Simulation summary

DLPNO-CCSD(T)/CBS//B3LYP-D4 plus ωB97M-V/SMD solvation gives the aqueous oxidation of the Si-P bond of Si(OH)3-PH2 (a cluster model of phosphorus-doped silicon) by H2O2 (3 further explicit waters, etchant at 1 mol/L, an alternative to the lowest path found, multistep oxidation) (remark: this method missed its lab check) a ΔG‡(25 °C, largest rise from reactants or any earlier minimum) of 104.2 kJ/mol.

LC-ωPBE-D3(BJ)/SMD//B3LYP-D4 predicts that Si–C bond cleavage in the SiC or SiCO cluster model SiF3-CH2Si(OH)3 by HF in aqueous solution (3 further explicit waters, etchant at 1 mol/L, associative path) (remark: this method missed its lab check) has a ΔG‡(25 °C, largest rise from reactants or any earlier minimum) of 135.3 kJ/mol and a common logarithm of the transition-state theory (TST) rate per bond per second in 1 molar etchant at 25 °C of -10.9.

ωB97M-V/SMD//B3LYP-D4 gives aqueous scission of the Si-Si bond in SiH(OH)-Si by water, assisted by H3PO4, on the edge of a 10-atom silicon cage terminated with H, a cluster model of Si (100) (3 further explicit waters, etchant at 1 mol/L, associative path) (remark: this method missed its lab check) a ΔG‡(25 °C, largest rise from reactants or any earlier minimum) of 93.6 kJ/mol, a common logarithm of the transition-state theory (TST) rate per bond per second in 1 molar etchant at 25 °C of -3.6 and a log_10 of the second-order transition-state theory rate constant per bond in M⁻¹ s⁻¹ (25 °C, dilute limit) of -3.6.

ωB97M-V/C-PCM//B3LYP-D4 gives NH3-mediated hydrolytic cleavage of the Si–H bond of Si(OH)3-H in water (3 further explicit waters, etchant at 1 mol/L, associative path) (remark: this method missed its lab check) a ΔG‡(25 °C, largest rise from reactants or any earlier minimum) of 81.7 kJ/mol and a common logarithm of the transition-state theory (TST) rate per bond per second in 1 molar etchant at 25 °C of -1.5.

LC-ωPBE-D3(BJ)/SMD//B3LYP-D4 predicts that the wet-etch step in which HCl in water breaks the Cd-Te bond of the CdTe cluster model Cd(OH)(H2O)2-TeH (3 further explicit waters, etchant at 1 mol/L, its parts already together, a path on which the metal first binds the new group) (remark: this method missed its lab check; the metal has fewer neighbors than in many solids, so may react far more easily than its film; the metal may hold too few waters; ωB97M-V's barriers on metals are below measured ones) has a ΔG‡(25 °C, largest rise from reactants or any earlier minimum) of 56.2 kJ/mol and a base-10 logarithm of the per-bond Eyring rate in s⁻¹ at 25 °C and a pre-associated etchant concentration of 1 mol L⁻¹ of 2.9.

ωB97M-V/SMD//B3LYP-D4 predicts that the aqueous oxidation of the Si-Ge bond of Si(OH)3-Ge(SiH3)3 (a cluster model of SiGe) by H2O2 (3 further explicit waters, etchant at 1 mol/L, an alternative to the lowest path found, multistep oxidation) (remark: this method missed its lab check; ωB97M-V's barriers for Ge and SiGe are far above those from measured etch rates) has a ΔG‡(25 °C, largest rise from reactants or any earlier minimum) of 100.1 kJ/mol.

LC-ωPBE-D3(BJ)/SMD//B3LYP-D4 gives In–N bond cleavage in [In(OH)3–NH2]⁻ (a cluster model of InN in alkaline solution) by aqueous HF2⁻ (3 further explicit waters, etchant at 1 mol/L, a path on which the metal first binds the new group) (remark: this method missed its lab check; continuum solvation is poor at so high a charge; another path, with a much lower barrier, may be taken instead; the metal has fewer neighbors than in many solids, so may react far more easily than its film; the metal may hold too few waters; ωB97M-V's barriers on metals are below measured ones) a ΔG‡(25 °C, largest rise from reactants or any earlier minimum) of 35.1 kJ/mol and a common logarithm of the transition-state theory (TST) rate per bond per second in 1 molar etchant at 25 °C of 6.7.

LC-ωPBE-D3(BJ)/SMD//B3LYP-D4 predicts that the wet-chemical oxidation of the Ge-H bond in a GeH2(SiH3)-H cluster representing SiGe by aqueous ClO⁻ (3 further explicit waters, etchant at 1 mol/L, one-step oxidation) (remark: this method missed its lab check; B3LYP-D4 and ωB97M-V disagree, so the saddle may be misplaced; only the oxidant's O transfer was searched, and its Cl transfer may be much faster; ωB97M-V's barriers for Ge and SiGe are far above those from measured etch rates) has a ΔG‡(25 °C, largest rise from reactants or any earlier minimum) of 158.3 kJ/mol and a common logarithm of the transition-state theory (TST) rate per bond per second in 1 molar etchant at 25 °C of -14.9.

ωB97M-V/C-PCM//B3LYP-D4 predicts that the aqueous cleavage of the Ti-N bond of Ti(OH)3-NHTi(OH)3 (a cluster model of the oxidised surface of a nitride of Ti) by F⁻ (3 further explicit waters, etchant at 1 mol/L, a path on which the metal first binds the new group) (remark: this method missed its lab check; the metal has fewer neighbors than in many solids, so may react far more easily than its film; the metal may hold too few waters; ωB97M-V's barriers on metals are below measured ones; forms with a further bridge, which can be much lower, were left out) has a ΔG‡(25 °C, largest rise from reactants or any earlier minimum) of 23.7 kJ/mol and a common logarithm of the transition-state theory (TST) rate per bond per second in 1 molar etchant at 25 °C of 8.6.

PBE0-D3(BJ)/SMD//B3LYP-D4 gives the aqueous oxidation of the Si-Si bond of SiH3-SiH3 (a cluster model of silicon) by H2O2 (4 further explicit waters, etchant at 1 mol/L, multistep oxidation) (remark: this method missed its lab check) a ΔG‡(25 °C, largest rise from reactants or any earlier minimum) of 111.0 kJ/mol and a common logarithm of the transition-state theory (TST) rate per bond per second in 1 molar etchant at 25 °C of -6.7.

r2SCAN-D4/SMD//B3LYP-D4 predicts that the aqueous cleavage of the Ga-N bond of GaF2(H2O)-NHGa(OH)2(H2O) (a cluster model of GaN) by HCl (3 further explicit waters, etchant at 1 mol/L, its parts already together, a path on which the metal first binds the new group) (remark: this method missed its lab check; the metal has fewer neighbors than in many solids, so may react far more easily than its film; the metal may hold too few waters; ωB97M-V's barriers on metals are below measured ones; forms with a further bridge, which can be much lower, were left out) has a ΔG‡(25 °C, largest rise from reactants or any earlier minimum) of 57.7 kJ/mol and a base-10 logarithm of the per-bond Eyring rate in s⁻¹ at 25 °C and a pre-associated etchant concentration of 1 mol L⁻¹ of 2.7.

PBE0-D3(BJ)/SMD//B3LYP-D4 predicts that the aqueous cleavage of the Ge-Si bond of GeH2(SiH3)-SiH3 (a cluster model of SiGe) by F⁻ (2 further explicit waters, etchant at 1 mol/L, an alternative to the lowest path found, direct path with no adduct) (remark: this method missed its lab check; ωB97M-V's barriers for Ge and SiGe are far above those from measured etch rates) has a ΔG‡(25 °C, largest rise from reactants or any earlier minimum) of 157.9 kJ/mol.